Ge1 N2 Zn1 (I4̄2d) by DFT (PBEsol) -> compression modulus 183 GPa
Ag1 Cu1 F6 (R3̄) by HISS -> compression modulus 31 GPa
Br1 F3 I4 (Imm2) by rVV10 -> compression modulus 13 GPa
As4 Mg1 Si2 Zn1 (Pc) by PET-OMat-S (machine-learned potential) -> compression modulus 61 GPa
Sc3 Zr1 (Pmm2) by DFT (PBEsol) -> compression modulus 67 GPa
Ba2 Bi2 O7 (Imma) by DFT (PBEsol) -> compression modulus 109 GPa
As4 In6 P1 Sb1 (P3m1) by PET-OMAD-S (machine-learned potential) -> compression modulus 51 GPa
Se1 Te1 Zn2 (Pmn2₁) by PET-OMAD-S (machine-learned potential) -> compression modulus 54 GPa